Computed values

## amorphous Al$_2$O$_3$ with 7.2×10¹⁴ OH/cm², reaction Mo(CO)6 → Mo(CO)5* + CO at a full inhibitor layer of HCOOH (bound by HCOOH + OH* → CHO2* + H2O; 4.5 per nm²), less one molecule per cell,, A = 1.11 nm² per cell
r²SCAN+rVV10 results
remark: not checked against measurements; one patch of a glass that a learned potential made; the slab has a lower form
energy of the transition state with respect to the separated reactants: 0.82 eV
transition-state energy relative to the adsorbed state: 1.50 eV
adsorbed-product state energy with respect to the isolated reactants: 0.69 eV
E(separated products) − E(separated reactants): 0.86 eV